At the DFT (PBEsol) level, a (010) slab of ordered Cd0.2Hg0.8Te in Imm2, orthorhombic (11.5 Å film) shows an electron affinity (EA) of 4.28 eV.